compound; symmetry; method; result
monoclinic SrBiGaO5; #15; r²SCAN; "first-neighbor distance r(Ga–O) 1.85 angstrom; first-neighbor distance r(Bi–O) 2.06 angstrom; first-neighbor distance r(Sr–O) 2.43 angstrom"
monoclinic Y8FeAg2; #12; r²SCAN; "Y-4d N(EF) per eV per Y atom 0.71; Fe-3d N(EF) per eV per Fe atom 0.35; Ag-4d N(EF) per eV per Ag atom 0.046"